{"formula": "SrIr2As2", "sg": "I4/mmm", "xc": "PBEsol", "D(E) averaged from about 0.2 eV below to about 0.2 eV above EF [states/eV per atom]": 0.416, "modulus of rigidity (Hill average) [GPa]": 25.96, "VRH Young's modulus [GPa]": 71.74, "C11 [GPa]": 206.3, "C12 [GPa]": 97.32, "C13 [GPa]": 63.61}
{"formula": "La2YO3", "sg": "P-3m1", "case": "+2.4% biaxial strain in the (0001) plane, other dimensions held", "xc": "WC", "D(E) averaged from about 0.2 eV below to about 0.2 eV above EF [states/eV per atom]": 0.488}
{"formula": "lanthanum palladium telluride (LaPdTe)", "sg": "P-6m2, hexagonal", "xc": "r²SCAN+rVV10", "D(E) averaged from about 0.2 eV below to about 0.2 eV above EF [states/eV per atom]": 0.761, "mean Fermi speed [10⁵ m/s]": 3.428}
{"formula": "SnSiGe2", "sg": "P3m1", "case": "at 4.5 GPa", "xc": "LDA (VWN)", "D(E) averaged from about 0.2 eV below to about 0.2 eV above EF [states/eV per atom]": 0.109}
{"formula": "CaCu2AlS4", "sg": "I-42m", "case": "on the lattice of CaAg2AlS4", "xc": "MS2", "remark": "doubtful: the average over energy may be far from the value at the Fermi level itself, and can even change the other way", "D(E) averaged from about 0.2 eV below to about 0.2 eV above EF [states/eV per atom]": 0.362}
{"formula": "CeHTe", "sg": "P6_3/mmc, hexagonal", "xc": "WC", "D(E) averaged from about 0.2 eV below to about 0.2 eV above EF [states/eV per atom]": 2.228, "electron spin polarization in an energy window around EF [%]": 95.66, "highest spin magnetic moment among all atomic sites [μ_B]": 0.910}
{"formula": "Zr-Cu-In compound ZrCu2In", "sg": "Fm-3m, cubic", "xc": "WC", "D(E) averaged from about 0.2 eV below to about 0.2 eV above EF [states/eV per atom]": 0.329, "mean Fermi speed [10⁵ m/s]": 6.919}
{"formula": "CaZnGe", "sg": "P63/mmc", "xc": "HSE06", "D(E) averaged from about 0.2 eV below to about 0.2 eV above EF [states/eV per atom]": 0.103}
{"formula": "NbBSe", "sg": "R-3m", "case": "+1.5% uniaxial strain along [1-100], other dimensions held", "xc": "r²SCAN+D3(BJ)", "D(E) averaged from about 0.2 eV below to about 0.2 eV above EF [states/eV per atom]": 0.199, "strain energy [meV atom⁻¹]": 2.967, "applied uniaxial stress (σ > 0 for tension) [GPa]": 4.087}
{"formula": "3R-NbS2", "sg": "R3m", "case": "-0.5% biaxial strain in the (0001) plane", "xc": "GFN1-xTB (tight binding)", "remark": "doubtful: it relaxed to a cell whose proportions differ from the given one's by over 8%", "D(E) averaged from about 0.2 eV below to about 0.2 eV above EF [states/eV per atom]": 1.385, "mean Fermi speed [10⁵ m/s]": 1.175, "strain energy [meV atom⁻¹]": 0.104, "mean biaxial stress (tension positive) [GPa]": -0.703}
{"formula": "platinum nickel selenide (PtNiSe4)", "sg": "P2/m, monoclinic", "case": "on the lattice of PtNiS4", "xc": "vdW-DF-cx", "remark": "doubtful: it relaxed to a cell whose proportions differ from the given one's by over 8%", "D(E) averaged from about 0.2 eV below to about 0.2 eV above EF [states/eV per atom]": 0.459}
{"formula": "MgSc2Pt2", "sg": "Immm", "xc": "r2SCAN", "D(E) averaged from about 0.2 eV below to about 0.2 eV above EF [states/eV per atom]": 0.697, "directionally averaged bare plasma frequency [eV]": 4.306, "product of resistivity and electron mean free path, averaged over directions [10⁻¹⁶ Ω m²]": 12.24}
{"formula": "Ag4Pd4Ge", "sg": "I4/mmm", "case": "on the lattice of Cu4Ag4Ge", "xc": "PBEsol", "remark": "doubtful", "D(E) averaged from about 0.2 eV below to about 0.2 eV above EF [states/eV per atom]": 0.383}
{"formula": "yttrium zirconium oxide (Y2ZrO3)", "sg": "I4/mmm, tetragonal", "xc": "BEEF-vdW", "remark": "doubtful", "D(E) averaged from about 0.2 eV below to about 0.2 eV above EF [states/eV per atom]": 0.342}
{"formula": "thallium selenide (Tl2Se)", "sg": "P-3m1, trigonal", "xc": "rSCAN", "D(E) averaged from about 0.2 eV below to about 0.2 eV above EF [states/eV per atom]": 0.044}
{"formula": "Zr-V-Fe compound Zr2VFe3", "sg": "R-3m, rhombohedral", "xc": "LDA", "remark": "doubtful: it relaxed to a cell whose proportions differ from the given one's by over 8%", "D(E) averaged from about 0.2 eV below to about 0.2 eV above EF [states/eV per atom]": 1.036, "electron spin polarization in an energy window around EF [%]": -21.26, "highest spin magnetic moment among all atomic sites [μ_B]": 0.497}
{"formula": "Al2AsGa2N3", "sg": "P3m1, trigonal", "case": "+3% biaxial strain in the (0001) plane, other dimensions held", "xc": "HSE06", "D(E) averaged from about 0.2 eV below to about 0.2 eV above EF [states/eV per atom]": 0.054, "strain energy [meV atom⁻¹]": 24.59, "mean biaxial stress (tension positive) [GPa]": 9.250}
{"formula": "V8Rh", "sg": "I4/mmm", "xc": "MS-PBEl", "D(E) averaged from about 0.2 eV below to about 0.2 eV above EF [states/eV per atom]": 1.140}
{"formula": "Ta-Tl compound Ta3Tl", "sg": "P4/mmm, tetragonal", "case": "at 3 GPa", "xc": "GW (G0W0@PBEsol)", "D(E) averaged from about 0.2 eV below to about 0.2 eV above EF [states/eV per atom]": 0.494, "mean Fermi speed [10⁵ m/s]": 3.979}
{"formula": "Mo2PdSe3Te3", "sg": "R3, rhombohedral", "xc": "revTPSS", "D(E) averaged from about 0.2 eV below to about 0.2 eV above EF [states/eV per atom]": 0.788, "electron spin polarization in an energy window around EF [%]": -4.20, "highest spin magnetic moment among all atomic sites [μ_B]": 1.147}
{"formula": "zinc phosphide (ZnP2)", "sg": "P6_3/mmc, hexagonal", "case": "on the lattice of HgP2", "xc": "r2SCAN", "remark": "doubtful: it relaxed to a cell whose proportions differ from the given one's by over 8%", "D(E) averaged from about 0.2 eV below to about 0.2 eV above EF [states/eV per atom]": 0.071}
{"formula": "calcium lutetium sulfide (Ca2LuS3)", "sg": "P-3m1, trigonal", "xc": "optB88-vdW", "D(E) averaged from about 0.2 eV below to about 0.2 eV above EF [states/eV per atom]": 0.215}
{"formula": "MgY3N", "sg": "Pm-3m", "case": "+3% biaxial strain in the (001) plane, other dimensions held", "xc": "rMGGAC", "remark": "doubtful: the average over energy may be far from the value at the Fermi level itself, and can even change the other way", "D(E) averaged from about 0.2 eV below to about 0.2 eV above EF [states/eV per atom]": 0.570}
{"formula": "BaAg2Si2", "sg": "I4/mmm", "xc": "r²SCAN+SOC", "D(E) averaged from about 0.2 eV below to about 0.2 eV above EF [states/eV per atom]": 0.352}